DFT results

Na3VSSe3 in R3m, no. 160 / TASK / CBM effective mass 4.09 mₑ
ZrTaGa4 in P6/mmm, no. 191, with the lattice vectors of ZrScGa4 / r2SCAN / average DOS within approximately ±0.2 eV of the Fermi level 0.689 states/eV per atom
potassium trichlorocuprate(I) in I4/mmm, no. 139 / SCAN / CBM effective mass 0.45 mₑ
Ge4Se3Te in Pm, +1.6% uniaxial strain along [010] / rSCAN / hole effective mass mh* harmonically averaged over directions 0.359 mₑ